First-principles data

## Sr2LuSbO6 (space group No. 14), temperature: 300, mass of: Sb, mass: 209.0
Boltzmann equation in PET-MAD, on a structure that the potential relaxed and DFT didn't, with Sb's mass set to 209 results
MLIP-BTE ⟨κl⟩ at room temperature with one element assigned a different mass: 4.51 W/m·K
largest eigenvalue of the κl tensor at room temperature (Peierls–Boltzmann equation, machine-learned force field, mass of one species rescaled): 4.76 W/m·K
phonon thermal conductivity κph in the lowest-κ direction at room temperature, from the Boltzmann equation with an ML potential and a modified mass for one element: 4.34 W/m·K
lattice thermal conductivity anisotropy ratio κ_max/κ_min at room temperature (BTE, machine-learned potential, one element's mass changed): 1.10
mean lattice thermal conductivity κl at room temperature from Boltzmann transport using an ML potential, with all elements monoisotopic and one assigned a different mass: 4.52 W/m·K
MLIP-BTE average phonon linewidth normalized by frequency at room temperature with mass substitution on one element: 2.3 %

## DyYO2Se (space group P-3m1), temperature: 300, mass of: Y, mass: 45.0
Boltzmann equation in PET-OMat, on a structure that the potential relaxed and DFT didn't, with Y's mass set to 45 results
MLIP-BTE ⟨κl⟩ at room temperature with one element assigned a different mass: 8.76 W/m·K
largest eigenvalue of the κl tensor at room temperature (Peierls–Boltzmann equation, machine-learned force field, mass of one species rescaled): 10.81 W/m·K
phonon thermal conductivity κph in the lowest-κ direction at room temperature, from the Boltzmann equation with an ML potential and a modified mass for one element: 4.66 W/m·K
lattice thermal conductivity anisotropy ratio κ_max/κ_min at room temperature (BTE, machine-learned potential, one element's mass changed): 2.32
mean lattice thermal conductivity κl at room temperature from Boltzmann transport using an ML potential, with all elements monoisotopic and one assigned a different mass: 9.14 W/m·K
MLIP-BTE average phonon linewidth normalized by frequency at room temperature with mass substitution on one element: 1.2 %